Calculated properties

According to r²SCAN, monoclinic Bi₄I in C2/m (crystal structure from r²SCAN, cell edges b, c, a in order of increasing length) (remark: without dispersion, so weakly bound layers or chains may lie too far apart) has an average Fermi velocity of 4.72 ×10⁵ m/s.
At the GGA-PBEsol level, orthorhombic SrIr₂B₂ in Fddd (r²SCAN geometry, a < b < c setting) shows an average Fermi velocity of 4.51 ×10⁵ m/s.
At the HSE level, orthorhombic Lu₂Au in Pnma (r²SCAN geometry, b < a < c setting) shows an average Fermi velocity of 4.20 ×10⁵ m/s.
According to r2SCAN with spin–orbit coupling, tetragonal Mo₃B₂ in P4/mbm (at the r2SCAN equilibrium geometry) has an average Fermi velocity of 5.97 ×10⁵ m/s.